r2SCAN run on ordered Li4Ba1.5Ca1.5Si2N6 (P2) finished: heat of formation = -1.1 eV atom⁻¹
HSE06 run on Ba3Ir2O9 (P63/mmc) finished: computed E_g = 2.2 eV
r2SCAN run on MnAuBi3 (P21/m) finished: volume per atom = 27 Å³/atom
r2SCAN run on Be4AlC2N (P3m1) finished: volume per atom = 8 Å³/atom
r2SCAN run on Ta3PtGa2C (Fd-3m) finished: area-averaged γ of the equilibrium crystal shape (ECS) = 2.37 J m-2, ECS flatness = 1, equilibrium crystal shape (ECS) elongation = 1, equilibrium morphology sphericity = 0.97, formation energy of a 5 nm nanoparticle = -0.419 eV atom⁻¹
r2SCAN run on Zr5Ir3Au7(001) (Cm) finished: surface energy γ = 1.3 J m-2
r2SCAN run on Ta5PtZn2(112) (P-4m2) finished: E_vac − E_F = 4.1 eV
r2SCAN+rVV10 run on SiS2F12(01-18) (R-3) finished: surface energy γ = 0.2 J m-2
r2SCAN run on Zr4Ni4Sn3Sb (P-43m) finished: volume per atom = 19 Å³/atom
PBEsol run on LaPd2Ga3 (P6/mmm), (10-10) surface finished: surface energy γ = 1.2 J m-2
r2SCAN run on dilanthanum tricarbide(321) (I-43d) (remark: perhaps lowered by a distortion) finished: surface energy γ = 0.9 J m-2
r2SCAN run on NbPd2Pt (Pmmn) finished: total magnetic moment per atom = 0.0 μ_B/atom
r2SCAN run on CuAl3PN5 (P21) finished: computed min. direct gap = 2.31 eV
r2SCAN run on Ta2WO8 (Pma2) finished: density ρ = 7.76 g/cc, energy above the convex hull of competing phases = 0 meV per atom, cohesive energy of the solid = 7.05 eV atom⁻¹
r2SCAN run on ZnMoN2(10-14) (P63/mmc) finished: surface energy γ = 2.2 J m-2
r2SCAN+rVV10 run on NaGeP (P63mc) finished: density ρ = 3.29 g/cc, cohesive energy of the solid = 3.27 eV atom⁻¹